{"compound": "Hf-Zr compound HfZr", "space_group": "P-6m2", "system": "(0001)-plane biaxial strain: -4.5%", "method": "r2SCAN", "out-of-plane strain ε⊥ for the (0001) orientation [%]": 3.502}
{"compound": "PbGe4Se3Te2", "space_group": "R3m", "system": "(0001)-plane biaxial strain: +2.4%", "method": "r2SCAN", "out-of-plane strain ε⊥ for the (0001) orientation [%]": -2.817}